| Compound | Symmetry | Method | Result |
|---|---|---|---|
| Ti6O11(OH)2 (hexatitanic acid) | #12 | r2SCAN | occupation n_3d per Ti atom 1.9; centre of gravity of the occupied Ti 3d states with respect to the top of the valence band -2.85 eV; occupation n_2p per O atom 4.9; centre of gravity of the occupied O 2p states with respect to the top of the valence band -2.15 eV; occupation n_1s per H atom 0.3; centre of gravity of the occupied H 1s states with respect to the top of the valence band -5.83 eV |
| C49 TiSi2 | Cmcm | r2SCAN | occupation n_3d per Ti atom 3.2; normalized first moment of the occupied Ti 3d projected density of states about EF -2.54 eV; occupation n_3p per Si atom 2.8; normalized first moment of the occupied Si 3p projected density of states about EF -4.58 eV |
| Ba2TmRuO6 | Fm-3m | r2SCAN | occupation n_2p per O atom 5.0; centre of gravity of the occupied O 2p states with respect to the top of the valence band -2.58 eV |
| YPt7Ge2 | #139 | r2SCAN | occupation n_4d per Y atom 2.2; normalized first moment of the occupied Y 4d projected density of states about EF -3.40 eV; occupation n_5d per Pt atom 9.0; normalized first moment of the occupied Pt 5d projected density of states about EF -3.37 eV; occupation n_4s per Ge atom 1.4; normalized first moment of the occupied Ge 4s projected density of states about EF -10.13 eV |
| YCu3Ga4 | #123 | r2SCAN | occupation n_4p per Ga atom 2.3; normalized first moment of the occupied Ga 4p projected density of states about EF -3.59 eV |
| Fe3V2P6O24Te | #1 | r2SCAN+U | occupation n_3d per Fe atom 5.6; centre of gravity of the occupied Fe 3d states with respect to the top of the valence band -7.61 eV; occupation n_3d per V atom 3.2; centre of gravity of the occupied V 3d states with respect to the top of the valence band -1.97 eV; occupation n_3p per P atom 1.0; centre of gravity of the occupied P 3p states with respect to the top of the valence band -7.13 eV |
| LaZn2Al5 | #71 | r2SCAN | occupation n_5d per La atom 2.4; normalized first moment of the occupied La 5d projected density of states about EF -2.65 eV; occupation n_4f per La atom 0.2; normalized first moment of the occupied La 4f projected density of states about EF -1.36 eV; occupation n_3d per Zn atom 9.9; normalized first moment of the occupied Zn 3d projected density of states about EF -8.40 eV |
| Ti6GaSn2 | #189 | r2SCAN | occupation n_5s per Sn atom 1.4; normalized first moment of the occupied Sn 5s projected density of states about EF -7.95 eV; occupation n_5p per Sn atom 3.2; normalized first moment of the occupied Sn 5p projected density of states about EF -2.74 eV |
| Rh2ZnIn | #123 | r2SCAN | occupation n_4d per Rh atom 8.6; normalized first moment of the occupied Rh 4d projected density of states about EF -2.08 eV; occupation n_3d per Zn atom 10; normalized first moment of the occupied Zn 3d projected density of states about EF -6.85 eV; occupation n_5s per In atom 1.1; normalized first moment of the occupied In 5s projected density of states about EF -6.66 eV |
| BaSr2Al6 | #191 | r2SCAN | occupation n_5p per Ba atom 6.0; normalized first moment of the occupied Ba 5p projected density of states about EF -13.48 eV; occupation n_3p per Al atom 2.6; normalized first moment of the occupied Al 3p projected density of states about EF -1.72 eV |
| C13H19NO3 | #4 | r2SCAN+rVV10 | occupation n_2p per C atom 2.8; centre of gravity of the occupied C 2p states with respect to the top of the valence band -5.09 eV; occupation n_1s per H atom 0.7; centre of gravity of the occupied H 1s states with respect to the top of the valence band -5.49 eV; occupation n_2p per O atom 4.6; centre of gravity of the occupied O 2p states with respect to the top of the valence band -4.21 eV |
| CsKPbSe2 | #12 | r2SCAN+rVV10 | occupation n_6p per Pb atom 2.0; occupation n_4p per Se atom 4.9; centre of gravity of the occupied Se 4p states with respect to the top of the valence band -1.21 eV |